crystal	space group	system	theory	result
CrGaO$_3$	R32	+2.25% isotropic strain within the (0001) plane	PET-OMat-S (machine-learned potential)	energy relative to the unstrained cell 11.67 meV/atom; mean in-plane stress, positive in tension 8.055 GPa
RbGeI$_3$	P2$_1$/m	-	PBE	mean electron effective mass 0.60 electron masses